## H_i near the Al2O3/InAs(001) interface with In termination, 2.0 Å into the InAs from interface 2, the lower cation-terminated (001) face of InAs against Al2O3, bonded to 1 As at charge +1, bonded to 1 In at charge -1
HISS results
remark: one site in one model; shallow levels aren't counted; includes a wider rearrangement of the stack
charge state stable throughout the band gap of InAs: 1 e